First-principles data

| crystal | space group | system | measured | theory | remark | result |
|---|---|---|---|---|---|---|
| Pb2AlPaO6 | R3, no. 146 | - | - | r2SCAN | - | formation energy -2.6 eV per atom |
| LaNi2Si2(103) surface | I4/mmm, no. 139 | slab: large | - | r2SCAN | - | adsorption energy of H by r2SCAN -0.46 eV; adsorption energy of N by r2SCAN -1.23 eV; adsorption energy of H less that of N by r2SCAN 0.77 eV |
| BiSbTe3 | P3m1, no. 156 | - | - | HSE06 | without spin-orbit coupling | calculated band gap 0.8 eV |
| TaO(PO4) | Cmcm, no. 63 | - | - | r2SCAN | - | calculated least direct gap 3.61 eV |
| TiMo3Co3NiSi4 | Pm, no. 6 | - | - | r2SCAN | - | bulk modulus 258 GPa |
| CaAg3Nb11O30 | R3 | - | - | r2SCAN | - | net magnetic moment 0.0 μB per atom |
| Fe2Co4IrPt8Al | P4/mmm | - | - | r2SCAN | - | volume 14 Å³ per atom |
| Hf10Ta2Be4HgSi8Te4 | C2/m, no. 12 | - | - | r2SCAN+rVV10 | - | bulk modulus 53 GPa |
| LaZr2N3 | P63/mmc, no. 194 | - | - | r2SCAN | - | volume 14 Å³ per atom |
| Cs12Ag5CuGeTa5Te5S19 | P1, no. 1 | - | - | r2SCAN+rVV10 | - | net magnetic moment 0.0 μB per atom |
| ZnAl8As6Se4 | C222 | - | - | r2SCAN+rVV10 | - | volume 23 Å³ per atom |
| RuB(11-21) surface | P-6m2, no. 187 | - | - | r2SCAN | on (11−21), O next to Ru, H to B and Ru | barrier to splitting adsorbed H2O in r2SCAN 0.50 eV; transition-state energy for splitting H2O in r2SCAN -0.37 eV; energy of H2O's fragments side by side in r2SCAN -0.87 eV |
| Ag2ZnSnTe3S | Cm, no. 8 | - | - | r2SCAN+rVV10 | - | net magnetic moment 0.0 μB per atom |
| NdMg3 | Fm-3m, no. 225 | - | - | r2SCAN | - | density 3.55 g/cm³; energy above competing phases -35 meV/atom; states at Fermi level 0.45 per eV per atom |
| HfGe2 | I41/amd | - | HfGe2 (Cmcm): band gap 0 eV (a metal, no gap) | r2SCAN | - | calculated band gap 0.0 eV |
| Ca3CuGa2P3S | R3m, no. 160 | non-spin-polarized | - | r2SCAN | - | density 3.59 g/cm³; cohesive energy 4.04 eV/atom |